According to r2SCAN+U, NiO$_6$Si$_2$Sr (space group No. 79) has a highest magnetic moment on any atom of 1.70 μB, a μ$_{0M}$ of 0.00 T and a ferromagnetic stabilization energy relative to the lowest competing magnetic order of -1 meV per magnetic atom.